Calculated properties

Crystal & Space group & Case & Theory & Remark & Extrinsic diffusion activation energy (fixed vacancy concentration) [eV] \\
\hline
ScAl & Pm-3m & osmium diffusing by the vacancy mechanism, substituting for Al, as a complex with a vacant Al site & PBEsol on r²SCAN geometries & the same calculation in r2SCAN missed its lab check & 2.71 \\